Calculations on the added Fe atom (originally bonded to 4 Fe) carrying 2 Cl on Fe(110) carrying one adatom (lateral cell area of 1.44 nm²) with r²SCAN+rVV10 (remark: a state may be metastable) yield a Bader charge of the Fe atom of 0.55 e, a sum of the Bader charges of the ligands of -1.30 e, an outward movement of the Fe atom of 0.05 Å, a shortest bond length between the Fe atom and the surface of 2.29 Å and a number of bonds still linking the Fe atom to the surface of 4.